Computed values

Within LDA, ZrTi2Pt2NiGe3 (Cm, #8) (remark: doubtful: it includes the strain energy of another functional's geometry) is found to have a mixing enthalpy with respect to Imm2 Ti3Pt2NiGe3 and Imm2 Zr3Pt2NiGe3 of 14.90 meV per atom.